| Compound | Symmetry | Case | Theory | Magnetic moment per atom [μ_B/atom] | experiment |
|---|---|---|---|---|---|
| MnB2 (manganese diboride) | P6/mmm | pressurized to 10 GPa | LDA | 0.00 | MnB2 (AlB2 type, P6/mmm) at ambient pressure: saturation moment per atom = 0.0633 μB |